Calculated properties

When the perfect basal screw dislocation in AlN (P63mc) (Burgers vector 1/3⟨11-20⟩, line along ⟨11-20⟩, core structure: shuffle set, in the middle of a six-membered ring, dipole array with cores 15 Å apart) is calculated with HSE06 on r2SCAN geometries (remark: not checked against measurements), the dislocation line energy (core + elastic) is 1.543 eV/Å.